Calculated properties

## 4H-carborundum (#186), F_C-V_Si complex, 4H polytype, charge +2, spin 3/2, on the hexagonal site of Si and the quasi-cubic site of C, about Cs symmetry, nucleus: C with 3 Si at 1.84 to 1.85 Å, with the most spin, mean of 3 alike
PBEsol on HSE06 geometries results
remark: a state with opposed spins is lower; not HSE06's ground state
A_iso(¹³C): 28.0 MHz
¹³C anisotropic hyperfine parameter b (A∥ = a + 2b): 19.0 MHz
site spin magnetisation (Voronoi-cell integration): 0.686 electrons